DFT results

MgInAlTe4 (I-4); r2SCAN and r2SCAN+rVV10; max. polar LO freq.: 341 cm⁻¹
BaErCuSe3 (Cmcm); r2SCAN and r2SCAN+rVV10; max. polar LO freq.: 215 cm⁻¹
SrHgGeSe4 (Ama2, No. 40); r2SCAN and r2SCAN+rVV10; max. polar LO freq.: 306 cm⁻¹
SrYAl3O7 (Cmm2, No. 35); r2SCAN; max. polar LO freq.: 976 cm⁻¹
SrYCuSe3 (Cmcm, No. 63); r2SCAN; max. polar LO freq.: 230 cm⁻¹
Dy2Zn(SO4)2(TeO3)2 (P-1, No. 2); r2SCAN; max. polar LO freq.: 1229 cm⁻¹
ordered Hg0.5Cd0.25Zn0.25S (I-42m, No. 121); r2SCAN; max. polar LO freq.: 302 cm⁻¹
ZnIn2S4 (zinc indium sulfide) (R3m, No. 160); r2SCAN and r2SCAN+rVV10; max. polar LO freq.: 385 cm⁻¹
TaO2F (tantalum dioxyfluoride) (Cc, No. 9); r2SCAN; max. polar LO freq.: 1070 cm⁻¹
SrCuF4 (Cmc21, No. 36); r2SCAN and HSE06; max. polar LO freq.: 570 cm⁻¹
Cs2LiAsO4 (Cmc21, No. 36); r2SCAN; max. polar LO freq.: 852 cm⁻¹
Ba2LaInSe5 (Cmc21); r2SCAN and r2SCAN+rVV10; max. polar LO freq.: 244 cm⁻¹